{"formula": "intermediate in the aqueous cleavage of the Ge-Ge bond of Ge(SiH3)2(OH)-GeH3 (a cluster model of SiGe) by HF2⁻", "case": "3 further explicit waters, etchant at 1 mol/L, direct path with no adduct; at this point: with the bond broken and a new group on the center", "xc": "B3LYP-D4/C-PCM", "Ge-Ge bond distance (bond to the leaving group) [angstrom]": 3.884, "germanium–fluorine distance in the new bond [angstrom]": 1.842, "angle subtended at the central atom by the added group and the leaving group [°]": 174}
{"formula": "intermediate in the aqueous cleavage of the Ge-Ge bond of Ge(GeH3)3-GeH3 (a cluster model of germanium) by OH⁻ with N(CH3)4⁺", "case": "3 further explicit waters, etchant at 1 mol/L, its parts already together, direct path with no adduct; at this point: with the bond broken and a new group on the center", "xc": "B3LYP-D4/C-PCM", "Ge-Ge bond distance (bond to the leaving group) [angstrom]": 4.412, "germanium–oxygen distance in the new bond [angstrom]": 1.853, "angle subtended at the central atom by the added group and the leaving group [°]": 44}
{"formula": "transition state in the aqueous oxidation of the Ge-Ge bond of GeH2(GeH3)-GeH3 (a cluster model of germanium) by Br2", "case": "3 further explicit waters, etchant at 1 mol/L, one-step oxidation; at this point: 2 Ge-Br bonds form, Ge-Ge breaks and Br-Br breaks", "xc": "B3LYP-D4/C-PCM", "Ge-Ge bond distance (bond to the leaving group) [angstrom]": 2.738, "unsigned wavenumber of the imaginary mode [cm-1]": 129, "forming Ge–Br bond distance [angstrom]": 2.813, "forming bond–leaving group bond angle [°]": 63}
{"formula": "second transition state in the aqueous cleavage of the Ge-Ge bond of Ge(OGeH3)2(GeH3)-GeH3 (a cluster model of germanium under its native oxide) by OH⁻", "case": "3 further explicit waters, etchant at 1 mol/L, associative path; at this point: Ge-Ge breaks", "xc": "B3LYP-D4/C-PCM", "Ge-Ge bond distance (bond to the leaving group) [angstrom]": 3.256, "unsigned wavenumber of the imaginary mode [cm-1]": 63}
{"formula": "the transition state in the aqueous oxidation of the Ge-Ge bond of Ge(GeH3)3-GeH3 (a cluster model of germanium) by H2O2", "case": "3 further explicit waters, etchant at 1 mol/L, one-step oxidation; at this point: 2 Ge-O bonds form, Ge-Ge breaks and O-O breaks", "xc": "B3LYP-D4/C-PCM", "Ge-Ge bond distance (bond to the leaving group) [angstrom]": 2.523, "unsigned wavenumber of the imaginary mode [cm-1]": 470, "forming Ge–O bond distance [angstrom]": 2.618, "forming bond–leaving group bond angle [°]": 52}
{"formula": "first transition state in the aqueous cleavage of the Ge-Ge bond of Ge(GeH3)(OH)2-GeH3 (a cluster model of germanium) by F⁻", "case": "no further explicit waters, etchant at 1 mol/L, associative path; at this point: Ge-F forms", "xc": "B3LYP-D4/C-PCM", "Ge-Ge bond distance (bond to the leaving group) [angstrom]": 2.443, "unsigned wavenumber of the imaginary mode [cm-1]": 61, "forming Ge–F bond distance [angstrom]": 2.709, "forming bond–leaving group bond angle [°]": 80}